Simulation summary

ScGaAl2N4 [Pm], (100) biaxial strain, ε = -0.5%
functional: HSE06+BSE
refractive index n at 589 nm with electron-hole interaction: 2.428

ordered Mg0.75Zn0.25O [Pmmm], under 16 GPa pressure
functional: HSE06+BSE
refractive index n at 589 nm with electron-hole interaction: 1.869

ordered Mg0.5Zn0.5O [I41/amd], under 5 GPa pressure
functional: HSE06+BSE
refractive index n at 589 nm with electron-hole interaction: 1.958

MgCdZnTeO6 [R3]
functional: HSE06+BSE
refractive index n at 589 nm with electron-hole interaction: 2.014

Na2TaBiO6 [R3], +0.8% biaxial strain in the (0001) plane
functional: HSE06+BSE
refractive index n at 589 nm with electron-hole interaction: 2.508

MgZnHfO4 [Cm]
functional: HSE06+BSE
refractive index n at 589 nm with electron-hole interaction: 1.975

Ba2H2Br3Cl [Pm]
functional: HSE06+BSE
refractive index n at 589 nm with electron-hole interaction: 1.991

ordered MgS0.5Se0.5 [R-3m], under 2.5 GPa pressure
functional: HSE06+BSE
refractive index n at 589 nm with electron-hole interaction: 2.598

BeZn3S4 [P-4m2]
functional: HSE06+BSE
refractive index n at 589 nm with electron-hole interaction: 2.526

Sc3GaAl2N6 [P-3m1]
functional: HSE06+BSE
refractive index n at 589 nm with electron-hole interaction: 2.837

magnesium monoxide [P3m1], [1-100]–[11-20] shear strain: +3.6%
functional: HSE06+BSE
refractive index n at 589 nm with electron-hole interaction: 1.793
lab value: unstrained MgO (Fm-3m): refractive index = 1.74 (at 589 nm)

MgAl2SnO6 [R3], (0001) biaxial strain, ε = +0.5%
functional: HSE06+BSE
refractive index n at 589 nm with electron-hole interaction: 1.913